- (11-20)-oriented Nb2CN surface (space group P3m1, trigonal), film 9.8 angstroms in thickness: PBEsol mean nearest-neighbor separation 2.008 Å, film thickness (nucleus to nucleus) 8.224 Å, minimum nearest-neighbour distance 1.965 Å
- (100)-oriented MgHg3ZnTe5 surface (space group Imm2, orthorhombic), film 6.8 angstroms in thickness: PBEsol mean nearest-neighbor separation 2.722 Å, film thickness (nucleus to nucleus) 5.101 Å, minimum nearest-neighbour distance 2.593 Å
- (100)-oriented TiAl3-type TaGa3 surface, film 3.8 angstroms in thickness: PBE mean nearest-neighbor separation 2.623 Å, film thickness (nucleus to nucleus) 2.924 Å, minimum nearest-neighbour distance 2.606 Å
- gamma-TiCu (space group P4/nmm), (001) surface, 17.5 Å film: PBEsol mean nearest-neighbor separation 2.559 Å, film thickness (nucleus to nucleus) 15.69 Å, minimum nearest-neighbour distance 2.520 Å
- (11-20)-oriented wurtzite InSb surface, film 9.4 angstroms in thickness: PBE mean nearest-neighbor separation 2.838 Å, film thickness (nucleus to nucleus) 7.548 Å, minimum nearest-neighbour distance 2.822 Å
- rock-salt TiN (space group Fm-3m), (001) surface, 17.0 Å film: PBE mean nearest-neighbor separation 2.093 Å, film thickness (nucleus to nucleus) 15.00 Å, minimum nearest-neighbour distance 1.999 Å
- (110)-oriented Li3As surface (space group Fm-3m, cubic), film 15.2 angstroms in thickness: PBE mean nearest-neighbor separation 2.592 Å, film thickness (nucleus to nucleus) 13.35 Å, minimum nearest-neighbour distance 2.504 Å
- Ag, thin film exposing the (111) face, approximately 10 Å thick, with Al on the outermost Ag sites: PBE mean nearest-neighbor separation 2.848 Å, vertical height h between the lowest and highest atoms 7.043 Å, distance from a substituted site to the nearest host atom in the film 2.848 Å